DFT results

r2SCAN+U predicts that tetragonal Sr₂FeHfO₆ (No. 123) has an unsigned on-site spin magnetic moment (Fe, w/ SOC) of 3.44 μB and a spin contribution to the total magnetic moment with SOC of 4.00 μB per formula unit.

r²SCAN predicts that hexagonal Sc₃CoSn (No. 194) has an unsigned on-site spin magnetic moment (Co, w/ SOC) of 0.23 μB.

r²SCAN gives YBi2PuO8 (C2/m) an unsigned on-site spin magnetic moment (Pu, w/ SOC) of 0.95 μB.

r²SCAN gives orthorhombic Zr₃AuZn₃ (No. 44) an unsigned on-site spin magnetic moment (Zr, w/ SOC) of 0.27 μB and a spin contribution to the total magnetic moment with SOC of 1.48 μB per formula unit.

r²SCAN predicts that tetragonal Hf₂NbIr (No. 123) has an unsigned on-site spin magnetic moment (Nb, w/ SOC) of 0.21 μB.

r²SCAN predicts that orthorhombic FeCo₁₄Ir (No. 38) has an unsigned on-site spin magnetic moment (Fe, w/ SOC) of 2.98 μB, an unsigned on-site spin magnetic moment (Co, w/ SOC) of 1.93 μB, an unsigned on-site spin magnetic moment (Ir, w/ SOC) of 0.71 μB and a spin contribution to the total magnetic moment with SOC of 28.75 μB per formula unit.

r²SCAN predicts that VWPt6 (P-6m2) has an unsigned on-site spin magnetic moment (V, w/ SOC) of 1.49 μB.

r2SCAN+rVV10 predicts that monoclinic NaOsCl₅ (No. 15) has an unsigned on-site spin magnetic moment (Os, w/ SOC) of 1.05 μB.

r²SCAN predicts that orthorhombic MnSnVSe₃ (No. 63) has an unsigned on-site spin magnetic moment (Mn, w/ SOC) of 3.96 μB and an unsigned on-site spin magnetic moment (V, w/ SOC) of 2.07 μB.

r²SCAN predicts that triclinic NpP₂BrO₈ (No. 2) has an unsigned on-site spin magnetic moment (Np, w/ SOC) of 1.69 μB and a spin contribution to the total magnetic moment with SOC of 1.87 μB per formula unit.

r²SCAN predicts that monoclinic HgPuV₂O₈ (No. 12) has an unsigned on-site spin magnetic moment (Pu, w/ SOC) of 3.35 μB and a spin contribution to the total magnetic moment with SOC of 3.84 μB per formula unit.

r2SCAN+rVV10 predicts that trigonal EuZn₂Sb₂ (No. 164) has an unsigned on-site spin magnetic moment (Eu, w/ SOC) of 6.83 μB and a spin contribution to the total magnetic moment with SOC of 6.94 μB per formula unit.

r²SCAN gives tetragonal Sc₂VIr₅B₂ (No. 127) an unsigned on-site spin magnetic moment (V, w/ SOC) of 1.14 μB.

r²SCAN predicts that monoclinic VFe₂Pt₈ (No. 12) has an unsigned on-site spin magnetic moment (V, w/ SOC) of 1.56 μB, an unsigned on-site spin magnetic moment (Fe, w/ SOC) of 3.40 μB and a spin contribution to the total magnetic moment with SOC of 6.54 μB per formula unit.

r2SCAN+U+rVV10 predicts that monoclinic TlCuMnCl₅ (No. 15) has an unsigned on-site spin magnetic moment (Cu, w/ SOC) of 0.52 μB, an unsigned on-site spin magnetic moment (Mn, w/ SOC) of 4.36 μB and a spin contribution to the total magnetic moment with SOC of 4.00 μB per formula unit.

r2SCAN+U gives tetragonal AcPaMo₂O₈ (No. 82) an unsigned on-site spin magnetic moment (Pa, w/ SOC) of 0.15 μB, an unsigned on-site spin magnetic moment (Mo, w/ SOC) of 1.03 μB and a spin contribution to the total magnetic moment with SOC of 3.99 μB per formula unit.

r2SCAN+rVV10 gives orthorhombic BaMg₂MnTe₄ (No. 63) an unsigned on-site spin magnetic moment (Mn, w/ SOC) of 4.19 μB.

r²SCAN gives orthorhombic Ta₆Fe₅Ru (No. 65) an unsigned on-site spin magnetic moment (Ta, w/ SOC) of 0.23 μB, an unsigned on-site spin magnetic moment (Fe, w/ SOC) of 1.72 μB and a spin contribution to the total magnetic moment with SOC of 5.90 μB per formula unit.

r2SCAN+U gives orthorhombic Ni₅SnO₄(BO₃)₂ (No. 62) an unsigned on-site spin magnetic moment (Ni, w/ SOC) of 1.69 μB.

r2SCAN+U gives tetragonal CuCrSbO₆ (No. 102) an unsigned on-site spin magnetic moment (Cu, w/ SOC) of 1.04 μB, an unsigned on-site spin magnetic moment (Cr, w/ SOC) of 1.69 μB and an unsigned on-site spin magnetic moment (O, w/ SOC) of 0.16 μB.

r2SCAN+rVV10 predicts that monoclinic EuGdAuTe₃ (No. 11) has an unsigned on-site spin magnetic moment (Eu, w/ SOC) of 6.83 μB, an unsigned on-site spin magnetic moment (Gd, w/ SOC) of 7.01 μB and a spin contribution to the total magnetic moment with SOC of 13.94 μB per formula unit.

r²SCAN predicts that monoclinic KCoHfSe₃ (No. 11) has an unsigned on-site spin magnetic moment (Co, w/ SOC) of 1.79 μB.

r²SCAN gives Ce2IrIn8 (P4/mmm) an unsigned on-site spin magnetic moment (Ce, w/ SOC) of 0.94 μB.

r²SCAN predicts that PaMnH5 (Immm) has an unsigned on-site spin magnetic moment (Pa, w/ SOC) of 0.40 μB, an unsigned on-site spin magnetic moment (Mn, w/ SOC) of 0.39 μB and a spin contribution to the total magnetic moment with SOC of 0.15 μB per formula unit.